Simulation summary

Formula & Space group & Functional & Result & experimental value \\
\hline
C$_2$F$_4$ & P2$_1$/c, no. 14 & rev-vdW-DF2 & density 2.14 g/cm^3; energy relative to competing phases 391 meV atom⁻¹ & - \\
V3GaC2 & P63/mmc & r2SCAN meta-GGA & density 6.31 g/cm^3; energy relative to competing phases -4 meV atom⁻¹; atomization energy per atom 5.95 eV atom⁻¹; density of states at the Fermi energy 0.57 per eV per atom & - \\
PmSe & P63/mmc & r2SCAN+rVV10 & density 7.09 g/cm^3; energy relative to competing phases 96 meV atom⁻¹; density of states at the Fermi energy 0.55 per eV per atom & - \\
Ga$_3$PSe$_3$ & Pmn2$_1$, no. 31 & r2SCAN meta-GGA & density 4.77 g/cm^3; energy relative to competing phases 6 meV atom⁻¹; atomization energy per atom 3.43 eV atom⁻¹ & - \\
Sr$_6$Y$_3$Cu$_8$FeO$_{22}$ & P2/m, no. 10 & r2SCAN+U & density 5.78 g/cm^3; energy relative to competing phases 33 meV atom⁻¹; density of states at the Fermi energy 0.03 per eV per atom & - \\
BaCdO2 & Pnma & r2SCAN meta-GGA & density 6.91 g/cm^3; energy relative to competing phases -22 meV atom⁻¹; atomization energy per atom 4.25 eV atom⁻¹ & - \\
CrTiO$_4$(SO$_4$) & P1, no. 1 & r2SCAN+U & density 2.66 g/cm^3; energy relative to competing phases 37 meV atom⁻¹ & - \\
ScIrGe & Pnma, no. 62 & r2SCAN meta-GGA & density 10.30 g/cm^3; energy relative to competing phases -68 meV atom⁻¹; atomization energy per atom 6.05 eV atom⁻¹; density of states at the Fermi energy 0.24 per eV per atom & - \\
Ag$_2$FeGeSe$_4$ & Pmn2$_1$, no. 31 & r2SCAN meta-GGA & density 5.53 g/cm^3; energy relative to competing phases 19 meV atom⁻¹; atomization energy per atom 3.32 eV atom⁻¹ & - \\
Sc5In3 & P63/mcm & r2SCAN meta-GGA & density 4.95 g/cm^3; energy relative to competing phases 41 meV atom⁻¹; atomization energy per atom 3.87 eV atom⁻¹; density of states at the Fermi energy 1.12 per eV per atom & - \\
Zr$_{32}$C$_{31}$ & Pm$\bar{3}$m, no. 221 & r2SCAN meta-GGA & density 6.53 g/cm^3; energy relative to competing phases 0 meV atom⁻¹; atomization energy per atom 7.64 eV atom⁻¹; density of states at the Fermi energy 0.14 per eV per atom & - \\
VAs & Cmcm & r2SCAN meta-GGA & density 6.39 g/cm^3; energy relative to competing phases -88 meV atom⁻¹; atomization energy per atom 4.43 eV atom⁻¹; density of states at the Fermi energy 0.29 per eV per atom & VAs (Pnma): density 6.28 g/cm³ \\